Computed values

amorphous GaZnO_x (Ga/Zn = 1/5), Ga atom (neighbours O at 1.83, 1.84, 1.87 and 1.93 Å; nearest metal Zn at 2.87 Å), defect-free, melt-quenched sample 1 / HSE06 ΔSCF on r²SCAN geometries (remark: not checked against measurements; a learned potential made the glass) / gallium 2p core-level binding energy minus its mean value in the film without defects: 0.11 eV
glassy Si<sub>3</sub>N<sub>4</sub>, reaction Si-N + H2 → Si-H + H-N of one molecule with one Si-N bond, at one 1.66 Å bond picked for a low transition state and for a low product, with the attacked Si bonded to 4 N, and the leaving N to 2 Si at an angle of 113° to the bond, at the transition state / r²SCAN+rVV10 (remark: a learned potential made the glass; the attacked bond doesn't fully break) / Bader charge on the attacked Si atom: 3.07 e / QTAIM charge of the leaving N atom: -2.12 e / Bader charge on the attacking H atom of the molecule: -0.44 e / Bader charge of the transferred hydrogen: 0.32 e
amorphous In-Ga-Zn oxide (In:Ga:Zn = 4:1:1), O atom (of a hydroxyl; neighbours Zn at 1.99 Å (which has 5 O), Ga at 2.07 Å (5 O), In at 2.24 Å (6 O); H at 1.025 Å; 1.03 Å from the defect) at interstitial H (charge +1; as a hydroxyl; nearest metals Zn at 2.3 Å, In at 2.6 Å, Ga at 2.7 Å, In at 2.7 Å and In at 2.9 Å), 1 eV broadening, energy scale calibrated to ZnO's measured peak / r²SCAN with half a core hole (remark: not checked against measurements; a learned potential made the glass; includes a lasting rearrangement of the glass) / σ<sub>peak</sub> (O K-edge absorption, 1st of 3 peaks): 0.62 Mb / O K-edge XAS peak cross-section (peak 2 of 3): 0.65 Mb / O K-edge XANES peak cross-section (peak 3 of 3): 1.94 Mb
gaseous diiodosilane (SiH2I2), I atom (bonded to Si; one of 2 alike), gas phase, single molecule / PBEsol ΔSCF on r²SCAN+rVV10 geometries / I 3d5/2 core-electron binding energy (CEBE) relative to vacuum after calibration to a single measured line: 626.65 eV / I 3d5/2 binding energy shift relative to I bonded to H in gas-phase HI: -0.91 eV
hydroxylated α-cristobalite SiO<sub>2</sub>(101) (single silanols, 4.9 OH/nm²), band of the antisymmetric deformation of CH3 bonded to Si (4 modes per cell) at the reacting site after the step O-H* + SiMe3Cl → O-SiMe2Cl* + CH4, in-plane cell area of 1.6 nm² / rev-vdW-DF2 (remark: not checked against measurements; the product may have lower forms) / integrated IR absorption intensity per cell, polarised along the surface normal: 8.4 km/mol
protolytic elimination of HF from MoF<sub>5</sub> + HI to form MoF<sub>4</sub>I in the gas phase / ωB97M-V//ωB97X-D3(BJ) (remark: this method missed its lab check on activation energies) / ΔH‡(298 K) relative to separated reactants on the doublet surface: 15.2 kJ/mol
vapor-phase elimination of atomic O from GeOF<sub>2</sub> to give GeF<sub>2</sub> / CCSD(T)//ωB97X-D3(BJ) (remark: not checked against measurements) / bond dissociation energy at 0 K: 3.03 eV
the coincidence interface of tetragonal MoSi2(110) with Ru(0001), matched at 7:19 surface cells, rotated by 4.2°, Ru strained by 1.6% and 1.3% / RPBE (remark: the same calculation in r2SCAN missed its lab check; an idealized interface) / work of adhesion: 3.61 J/m2